r2SCAN meta-GGA gives Sn diffusion in bulk Cu (remark: this method missed its lab check) an energy of the substitutional Sn above the most stable state of Sn there of 0.00 eV and an energy of the pair of substitutional Sn and a vacancy on Cu sites above the most stable state of Sn there of 0.82 eV.